DFT results

## isolated Ru adatom on Ru-doped Cu(100) (25% substitution in the first layer)
DFT (PBEsol) results
remark: the added element's arrangement is assumed
shortest distance to an Cu atom at the transition state of the lowest-barrier hop: 2.28 Å
height h at the TS of the most favorable hop, above the top atom of the clean surface: 1.39 Å
Bader charge at the transition state for the most favourable hop: -0.03 e
adatom spin moment magnitude (Hirshfeld) at the lowest-barrier hopping saddle point: 1.32 Bohr magnetons